crystal; symmetry; functional; result
tetragonal Pd2 Ru1 Ta1; P4/mmm; DFT-r2SCAN; ΔE_f -0.4 eV atom⁻¹
monoclinic Cd1 Cu2 Ge1 S2 Te2; C2; DFT-HSE06; calculated min. direct gap 1.10 eV